Ir3RuO8 (space group #148)
functional: revTPSS
density of states within about 0.4 eV of the Fermi energy: 0.610 states/eV per atom

W4Se6TeS (space group #1)
functional: r2SCAN+D3(BJ)-ATM
density of states within about 0.4 eV of the Fermi energy: 0.213 states/eV per atom

V2SnO6 (space group #162), without spin polarization
functional: r2SCAN meta-GGA
density of states within about 0.4 eV of the Fermi energy: 0.697 states/eV per atom
energy relative to the ferromagnetically initialized configuration: 202.9 meV per V atom

Ag8In3Sn (space group #160)
functional: DFT (PBEsol)
density of states within about 0.4 eV of the Fermi energy: 0.337 states/eV per atom